Simulation summary

According to HSE06, KTlBr2 (R-3m) has a calculated band gap E<sub>g</sub> of 4.19 eV.
At the AM05 level, B2 TiIr (remark: doubtful) shows a Fermi-surface average of v<sub>F</sub> of 2.942 10⁵ m/s.
At the r2SCAN level, Ag<sub>3</sub>AsO<sub>3</sub> (R3c) ((0001)-plane biaxial strain: +1.5%) shows a strain along the (0001) plane normal of -1.621 %.
At the LDA level, CrNi (P4/mmm) (in the CrPt lattice) shows a density of states within about 0.4 eV of the Fermi energy of 1.508 states/eV per atom, a maximum atom-resolved spin moment of 1.944 μ_B, a MCA energy (positive for easy-axis anisotropy) of 0.032 meV per atom, a MAE density (easy axis if positive) of 0.382 MJ/m³ and an orbital magnetic moment of the most magnetic element of -0.011 μ_B.